DFT results

When GaAl2In2BP6 (space group Cm, No. 8) is calculated with DFT (r2SCAN), the mean electron mass is 0.42 electron masses.
When Te replacing Se (site 1 of 2) in selenium disulfide (space group P1, No. 1) (1 in 12) is calculated with r²SCAN0, the calculated widest gap near the Fermi level is 2.984 eV and the calculated gap between filled and empty levels is 2.984 eV.
We ran optB88-vdW on neutral Mg on the Sn site (site 1 of 2) in Mg5AgSn4 (space group P4/mmm, No. 123) (40-atom cell) and found that its density of states within about 0.4 eV of the Fermi level is 0.400 states/eV per atom.
When Mo replacing Nb in RbB2NbO6 (space group Pmn2_1, No. 31) (1 in 4) is calculated with DFT (r2SCAN) (remark: doubtful: two programs disagree under PBEsol), the largest spin moment on one atom is 0.849 μB.
We ran hybrid DFT (HSE06) on the (10-10) surface of NaIrS2 (space group P-3m1, No. 164) (15.7 Å film) and found that its mean distance to the nearest neighbour is 2.468 Å, its distance between the film's outermost nuclei is 14.42 Å and its shortest distance between two atoms is 2.259 Å.
When the (010) surface of Sc2CoSiGe (space group C2/m, No. 12) (7.8 Å film) is calculated with GAM, the work function is 3.80 eV.
We ran DFT (PBEsol) on a neutral missing La atom (next to 5 Cl and 1 In) in La4InCl5 (space group C2/m, No. 12) (30-atom cell) and found that its density of states within about 0.4 eV of the Fermi level is 0.538 states/eV per atom.
We ran hybrid DFT (HSE06) on a neutral Rb vacancy (site 1 of 2) in RbTe (space group P-62m) (36-atom cell) (remark: doubtful) and found that its net spin moment of the cell is 1 μB.